DFT results

Formula & System & Functional & Remark & Result \\
\hline
GaAs & nitrogen interstitial (N$_{\mathrm{i}}$), charge 0, spin 1/2, about C2v symmetry, nucleus: As with 4 Ga at 2.43 to 2.46 Å, 3.67 Å from the atom with the most spin, mean of 4 alike & HSE06 & - & quadrupole coupling constant e²qQ/h of ⁷⁵As 14.5 MHz; η$_{EFG}$ 0.81; Voronoi spin population of the atom 0.021 electrons; PAW-sphere s spin population of the atom 0.002 electrons; p-projected spin magnetization within the atom's PAW sphere 0.010 electrons; d-orbital spin population in the atom's PAW sphere 0.001 electrons \\
alpha-quartz SiO$_{2}$ & arsenic-arsenic pair (As$_{\mathrm{Si}}$–As$_{\mathrm{Si}}$), charge +1, spin 1/2, about C1 symmetry, nucleus: As with 4 O at 1.71 to 2.00 Å, part of the defect and with the most spin & r²SCAN on HSE06 geometries & this charge is never the stable one & quadrupole coupling constant e²qQ/h of ⁷⁵As -98.7 MHz; Voronoi spin population of the atom 0.370 electrons \\